When the (010) Ni₆CoFe₃ surface (P2₁/m) (8.0 Å thick) is calculated with WC, the theoretical band gap is 0.00 eV.

When Ga substituting for Al (site 2 of 2) in Sr3LaTaAl3O12 (Amm2) (1 in 6) is calculated with TM, the density of states within about 0.4 eV of the Fermi level is 0.432 states/eV per atom.

We ran DFT-PBEsol on Ni8B3C (P422) and found that its transverse speed of sound in a polycrystal is 3.334 km/s and its elastic Debye temperature is 548.0 K.

When ordered Mg₀.₇₅Zn₀.₂₅WO₄ (C2) is calculated with DFT (r2SCAN), the electron effective mass is 2.07 electron masses.

We ran hybrid DFT (HSE06) on the (11-20) LaLi₂NaP₂ surface (P-3m1) (10.7 Å thick) and found that its electron affinity is 2.55 eV.

When ordered V₂Al₂.₅Ga₀.₅ (P-1) is calculated with DFT (r2SCAN), the formation energy is -0.27 eV per atom.

When a neutral Ba-site vacancy in Nb₃ScBa₄O₁₂ (Im-3m) (40-site supercell) is calculated with DFT (r2SCAN), the mean outward shift of the defect site's first shell of neighbours is 0.064 Å and the largest shift of a host atom is 0.090 Å.

When a neutral Pt-on-Zr antisite in Zr2PtPdGa2 (P-6m2) (36-atom cell, from the pure elements) is calculated with DFT (r2SCAN) (remark: doubtful), the formation energy is 1.01 eV.

We ran MACE-MPA-0 (machine-learned potential) on Sc₆O₅ (C2/m) (remark: without LO-TO splitting) and found that its highest zone-center phonon is 377 cm⁻¹.

We ran hybrid DFT (HSE06) on the (010) Ti₂N₂S surface (Cmc2₁) (11.8 Å thick) and found that its surface energy is 1.17 J/m².

We ran DFT (r2SCAN) on the (110) Co₈Mo surface (I4/mmm) (15.8 Å thick) and found that its density of states within about 0.2 eV of the Fermi level is 0.925 states/eV per atom, its spin polarisation near the Fermi level is -22.51 % and its largest spin moment on one atom is 1.886 μB.

We ran OFR2 on NiMgN (P4₂/mmc) and found that its density of states within about 0.4 eV of the Fermi level is 0.603 states/eV per atom.